In2 Te1 (Cmcm), under biaxial strain of +2% in the (100) plane | vdW-DF-cx | mean density of states in a window of roughly ±0.2 eV centred on E_F: 0.407 states/eV per atom | energy difference ΔE with respect to the unstrained lattice: 3.977 meV atom⁻¹ | mean in-plane stress σ_∥ (positive = tensile): 0.957 GPa
ordered Si0.5Ge0.125Sn0.375 (Pmm2), under biaxial strain of +1.6% in the (010) plane | r2SCAN+SOC | mean density of states in a window of roughly ±0.2 eV centred on E_F: 0.027 states/eV per atom | energy difference ΔE with respect to the unstrained lattice: 6.063 meV atom⁻¹ | mean in-plane stress σ_∥ (positive = tensile): 2.311 GPa